Simulation summary

* Bi2NiRhO8 (space group P2/m, No. 10): r²SCAN+U max. atomic-sphere spin moment m_s 1.64 μ_B
* YScNi (space group C2/m, No. 12): r²SCAN density of states at the Fermi energy 0.81 per eV per atom